MnAl2Te4 (space group I-42m), +1.12% shear strain between [001] and [110]
functional: PBEsol
magnetic moment: 0.00 μB/atom

ScRhFeCd (space group F-43m)
functional: HISS
magnetic moment: 0.60 μB/atom